At the r2SCAN level, rhombohedral AlInC3N6 in R3c shows a formation energy per atom of -0.31 eV atom⁻¹.

According to r2SCAN, rhombohedral ZrTa3C4 in R-3m has a formation energy per atom of -0.85 eV atom⁻¹.

According to r²SCAN+rVV10, monoclinic Li6Hf2Se7 in C2/c (remark: doubtful: it includes the strain energy of another functional's geometry) has a formation energy per atom of -1.44 eV atom⁻¹.

According to SevenNet-0 (machine-learned potential), tetragonal Sc2Ni2Sn in P4/mbm has a formation energy per atom of -0.65 eV atom⁻¹.

According to PBE, trigonal Cr2Nb4C3 in P-3m1 has a formation energy per atom of -0.32 eV atom⁻¹.

At the SCAN level, rhombohedral RuNiSi4 in R-3m (remark: doubtful: it includes the strain energy of another functional's geometry) shows a formation energy per atom of -0.35 eV atom⁻¹.

According to optB88-vdW, cubic ZrPtSi in F-43m has a formation energy per atom of -1.01 eV atom⁻¹.

At the SevenNet-0 (machine-learned potential) level, rhombohedral B2NP in R3m shows a formation energy per atom of -0.33 eV atom⁻¹.

At the SevenNet-l3i5 (machine-learned potential) level, KScSn2O6 in P4/mmm shows a formation energy per atom of -1.81 eV atom⁻¹.

When PtS2 (P-3m1) is measured, the formation enthalpy is -26 kcal/mol (298 K). At the LDA level, trigonal PtS2 in P-3m1 (remark: doubtful: it includes the strain energy of another functional's geometry) shows a formation energy per atom of -0.55 eV atom⁻¹.

At the PBE level, tetragonal ordered Hf0.75Ti0.25O2 in P-4m2 shows a formation energy per atom of -3.34 eV atom⁻¹.

According to PBEsol, rhombohedral ZrTaNb2N4 in R-3m has a formation energy per atom of -1.38 eV atom⁻¹.

According to PBEsol, rhombohedral Ti5AlSiC3 in R3m has a formation energy per atom of -0.86 eV atom⁻¹.

At the vdW-DF-cx level, monoclinic Sb3GaP4 in Cm (remark: doubtful: it includes the strain energy of another functional's geometry) shows a formation energy per atom of 0.04 eV atom⁻¹.

At the AM05 level, orthorhombic VSi in Cmmm shows a formation energy per atom of -0.44 eV atom⁻¹.

According to PBE, cubic HfWC2 in Fd-3m has a formation energy per atom of -0.50 eV atom⁻¹.